Simulation summary

surface-bound CH$_3$C on the mixed Al/Rh-terminated (110) plane of RhAl, 1.01 nm² of surface per periodic cell
functional: optB88-vdW//rev-vdW-DF2
remark: not checked against measurements; at best metastable in rev-vdW-DF2; a forced packing, past saturation
average formation energy per adsorbate at a coverage of 11.9 nm⁻², relative to gas-phase CH$_4$ and H$_2$: 3.33 eV

TiN [Fm-3m, cubic], Ni diffusing by the vacancy mechanism, substituting for N, as a complex with a vacant N site
functional: optB86b-vdW on r2SCAN geometries
remark: the same calculation in r2SCAN missed its lab check
Q at fixed vacancy concentration: 2.75 eV

Mg/Ti co-substituted wurtzite AlN with cation-site fractions of 16.7% Mg and 16.7% Ti, 0 GPa, Al$_{32}$Mg$_8$Ti$_8$N$_{48}$ quasirandom supercell, single configuration, one polar domain
functional: DFT-r2SCAN
remark: not checked against measurements
elastic stiffness C$_{11}$: 331 GPa
elastic stiffness C$_{12}$: 137 GPa
elastic stiffness C$_{13}$: 118 GPa
elastic stiffness C$_{33}$: 261 GPa
elastic stiffness C$_{44}$: 103 GPa

isolated system of one neutral sulfur atom and one neutral ruthenium atom, lowest electronic state obtained, classical binary collision, repulsive part of the potential only, energy in the centre-of-mass frame
functional: scalar-relativistic MP2
remark: not checked against measurements; less sure, as one determinant describes the pair poorly
momentum-transfer cross section at 300 eV: 2.32 Å²
momentum-transfer cross section at 1000 eV: 1.20 Å²
momentum-transfer cross section at 3000 eV: 0.582 Å²

α-cristobalite SiO2(101) with 4.9 single silanols per nm², C atom (in C3H8ClOSi; bonded to 2 H, C and Si) of the adsorbed product of the step O-Si(nPr)Cl2* + H2O → O-Si(nPr)Cl(OH)* + HCl (earlier: Si(nPr)Cl3 binds at O-H and loses Cl as HCl), coverage 0.61 per nm²
functional: r2SCAN ΔSCF on r2SCAN+rVV10 geometries
remark: its lab check passed, but had no case like this; the product may have lower forms
C 1s BE (vs. E$_{vac}$ of the adsorbate-free surface, one-point calibration to experiment): 289.94 eV

dissociation of adsorbed Cp into adsorbed cyclo[CCHCHCHCH] and an adsorbed H atom on Ir(111)
functional: RPBE//rev-vdW-DF2
remark: not checked against measurements
ΔE$_{rxn}$ (species adsorbed separately): 0.68 eV

fcc Rh(110) with a flat, clean surface, 123 Å² surface cell
functional: LAK + Boltzmann transport
remark: the same calculation in r2SCAN missed its lab check
diffusivity of surface scattering, 1 - p (0 if perfectly specular): 0.523
surface-scattering contribution to the resistivity–thickness product per surface, thick-film limit, averaged over current directions: 3.11 μΩ cm nm
(ρ − ρ$_{bulk}$)·d per surface of a thick film, current parallel to [1-10]: 2.46 μΩ cm nm
(ρ − ρ$_{bulk}$)·d per surface of a thick film, current parallel to [001]: 3.75 μΩ cm nm
drift-momentum loss fraction 1 − p on electron scattering, as calculated before relaxation (specular = 0): 0.623
dρ/d(1/t) per surface in the thick-film limit for specularity parameter p = 0: 5.95 μΩ cm nm

clean (110) surface of InP following HBr adsorption to a coverage of 0.7 molecules/nm², reaction HBr(g) → HBr(surface, split or whole), simulation cell with a 1.47 nm² cross-section parallel to the surface
functional: RPA@PBEsol//r2SCAN+rVV10
remark: r2SCAN+rVV10 missed its lab check on metals
mean reaction energy between zero coverage and this coverage: -1.55 eV

single magnesium adatom on suspended monolayer WSe$_2$ (1H polytype) without defects
functional: RPBE on r2SCAN+rVV10 geometries
remark: not checked against measurements
out-of-plane migration barrier through the layer from the landing site: 4.41 eV

non-crystalline GeSe$_2$, reaction Se-Se + HF → Se-F + H-Se of one molecule with one Se-Se bond, at one 2.41 Å bond picked for a low transition state and for a low product, with the attacked Se bonded to 1 Ge and 1 Se, and the leaving Se to 1 Ge and 1 Se at an angle of 86° to the bond, before the molecule comes
functional: r2SCAN+rVV10
remark: a learned potential made the glass
net atomic charge on the attacked Se (Bader): -0.24 e
AIM charge on the departing selenium atom: -0.33 e

amorphous mixed oxide of indium, gallium and zinc in the atomic proportions 2:1:1, O atom (bonded to 3 In and 1 Zn at 2.00 to 2.32 Å), quenched sample no. 6, free of defects
functional: HSE06 on r2SCAN geometries
remark: such values missed their lab check; a learned potential made the glass
¹⁷O quadrupolar coupling constant C_Q: -3.27 MHz

rearranged form of fluorinated β-Ga2O3(010), with terminal F and bridging F, after adsorbing 4.4 HF per nm², reaction HF(g) → HF(surface, split or whole), 1.37 nm² cell
functional: r2SCAN+rVV10
remark: not checked against measurements; a rebuilt layer, which a real surface needn't reach
mean reaction energy between zero coverage and this coverage: -1.17 eV
incremental reaction energy, averaged from 2.9 per nm² up to this coverage: -1.20 eV